Crystal & Space group & System & Functional & Result \\
\hline
ZrSi3C2Ge2 & R3m & at 12 GPa & BLYP & DOS near E$_F$ (about ±0.2 eV) 0.342 states/eV per atom \\
tetragonal CuNaO & I4/mmm & - & PBEsol & CBM effective mass 0.59 m0 \\